First-principles data

Compound	Space group	Theory	Result
Ga2AlBN4	P-42m	HSE	calculated energy gap 4.33 eV
Nb2Pd	P4/nmm	HSE	formation energy per atom -0.30 eV/atom
TiTa2Ge6	C222	SevenNet-0 (machine-learned potential)	modulus of rigidity (Hill average) 54.11 GPa; VRH Young's modulus 143.9 GPa; Poisson's ratio from the Hill-averaged bulk and shear moduli 0.329; isotropic aggregate V_P 4.714 km/s; S-wave velocity of the polycrystalline material 2.378 km/s; θ_D from the mean sound velocity 313.1 K
K3ScBr6	C2/m, monoclinic	GGA-PBEsol	mean atomic volume 34.4 Å3/atom